Calculated properties

At the RPBE level, oxygen diffusion along the Σ11 (113)[1-10] symmetric tilt grain boundary in face-centered cubic silver (remark: the same calculation in r2SCAN missed its lab check) shows an energy of substitutional O relative to the lowest-energy O configuration there of 0.49 eV and a relative stability of the O interstitial (energy above the lowest-energy O state there) of 0.00 eV.
At the DFT-PBEsol level, O diffusion along the (11-24)[1-100] symmetric tilt grain boundary in hcp Ru (remark: the same calculation in r2SCAN missed its lab check) shows an energy of substitutional O relative to the lowest-energy O configuration there of 0.79 eV and a relative stability of the O interstitial (energy above the lowest-energy O state there) of 0.00 eV.
According to DFT-r2SCAN, interfacial diffusion of O at the Rh(111)/β-Si3N4(0001) coincidence interface (matched at 25:3 surface cells, rotated by 30°, Si3N4 strained by 2% and 2%) (remark: this method missed its lab check; an idealized interface) has an energy of substitutional O relative to the lowest-energy O configuration there of 0.00 eV.